DFT results

Task: estimate the DFT (r2SCAN) result for P on Si's site next to interstitial O in beta-Si3N4 [P63/m] (net spin 1 μB at charge -2 and 0 μB at charge -3, in a metastable form at charge -3) (remark: one charge is never the lowest (negative U); one vibration describes it poorly; such values missed their lab check).
Answer: Huang–Rhys factor S for relaxation in charge state -2 from the geometry of charge state -3 48, effective mode energy in charge state -2, one-dimensional -2/-3 configuration coordinate 31 meV, Huang–Rhys factor S for relaxation in charge state -3 from the geometry of charge state -2 37, effective mode energy in charge state -3, one-dimensional -2/-3 configuration coordinate 56 meV and emission linewidth at 0 K for hole capture by the -3 charge state 0.53 eV

Q: What does DD-r²SCAN give for the point defect As_{O} in alpha-Al₂O₃ (μ_tot(q = +1) = 0 μB, μ_tot(q = 0) = 1 μB) (remark: a lower electronic state was found; one vibration describes it poorly; such values missed their lab check)?
A: The Huang–Rhys factor S for relaxation in charge state +1 from the geometry of charge state 0 is 48, the effective mode energy in charge state +1, one-dimensional +1/0 configuration coordinate is 32 meV, the Huang–Rhys factor S for relaxation in charge state 0 from the geometry of charge state +1 is 90, the effective mode energy in charge state 0, one-dimensional +1/0 configuration coordinate is 27 meV, the full width at half maximum of the emission band at 0 K for electron capture at charge +1 is 0.68 eV and the emission linewidth at 0 K for hole capture by the 0 charge state is 0.50 eV.

Task: estimate the HISS result for the (Hᵢ + V_{Hf}) complex in monoclinic HfO₂ (total magnetic moment 0 μB for q = -1 and 1 μB for q = -2, metastable configuration at q = -2) (remark: a lower electronic state was found; one charge is never the lowest (negative U); one vibration describes it poorly; such values missed their lab check).
Answer: Huang–Rhys factor S for relaxation in charge state -1 from the geometry of charge state -2 40, effective mode energy in charge state -1, one-dimensional -1/-2 configuration coordinate 99 meV and effective mode energy in charge state -2, one-dimensional -1/-2 configuration coordinate 33 meV

Q: What does DD-r²SCAN give for the (Hᵢ + N_{O}) complex in ZnO (total magnetic moment 1 μB for q = +1 and 0 μB for q = 0, metastable configuration at q = +1) (remark: one vibration describes it poorly; from an extrapolated curve; such values missed their lab check)?
A: The Huang–Rhys factor S for relaxation in charge state +1 from the geometry of charge state 0 is 25.

Task: estimate the DFT (r2SCAN) result for the (P_{Si} + P_{Si}) complex in alpha-quartz SiO₂ [P3₂21, #154] (μ_tot(q = +2) = 0 μB, μ_tot(q = +1) = 1 μB) (remark: one charge is never the lowest (negative U); the pair isn't bound at some charges; one vibration describes it poorly; from an extrapolated curve; such values missed their lab check).
Answer: Huang–Rhys factor S for relaxation in charge state +1 from the geometry of charge state +2 110